Simulation summary

Task: estimate the PBEsol result for Sr3InO (Pm-3m).
Answer: E_f -1.34 eV atom⁻¹

Task: estimate the HSE06 result for Cu2HfS3 (C2/m).
Answer: E_f -1.03 eV atom⁻¹

Q: What does r2SCAN give for K2Li3I5 (C2/m)?
A: The E_f is -1.63 eV atom⁻¹.

Q: What does r2SCAN give for TaV2CN2 (Cm)?
A: The E_f is -0.94 eV atom⁻¹.